Calculated properties

Crystal & Symmetry & Case & Functional & Remark & Result \\
\hline
ordered Hf0.5Zr0.5O2 & Pc & +1.6% biaxial strain in the (001) plane & r2SCAN & - & directional harmonic mean hole mass ⟨1/mh*⟩⁻¹ 1.651 m_e; E_strained − E_unstrained 7.827 meV atom⁻¹; mean in-plane stress σ∥ (positive = tensile) 7.278 GPa \\
ZrWO5 & I4mm & - & WC & doubtful & directional harmonic mean hole mass ⟨1/mh*⟩⁻¹ 1.492 m_e \\
LaYAl2O6 & I-42m & - & rSCAN & doubtful & directional harmonic mean hole mass ⟨1/mh*⟩⁻¹ 1.165 m_e \\
Al6P5As & C222 & - & LDA & - & directional harmonic mean hole mass ⟨1/mh*⟩⁻¹ 0.319 m_e \\